First-principles data

According to r2SCAN+rVV10, a shorted capacitor of polar (Pca21) Hf0.5Zr0.5O2 (001) between W(110) electrodes (8 cation planes thick, ordered alloy, bcc W strained to fit the film, abrupt single-domain model, polarization counted from cubic fluorite, with 1/2 O removed and 1/2 N added for each outermost cation at its top interface, polarized away from the top interface) (remark: not checked against measurements; includes any change in the interface's reconstruction) has an energy change from the stoichiometric interface (relative to O2 and N2 at 0 K, uncorrected) of 1.98 eV per O replaced.
At the RPBE on r2SCAN+rVV10 geometries level, the Ru/o-Hf0.5Zr0.5O2/Ru stack in short circuit ((111)-oriented Pca2_1 film, (0001)-oriented metal) (6 cation planes thick, ordered alloy, hcp Ru strained to fit the film, abrupt single-domain model, polarization counted from cubic fluorite, with 1/2 O removed and 1/2 N added for each outermost cation at its top interface, polarized away from the top interface) (remark: not checked against measurements; includes any change in the interface's reconstruction) shows an energy change from the stoichiometric interface (relative to O2 and N2 at 0 K, uncorrected) of 2.34 eV per O replaced.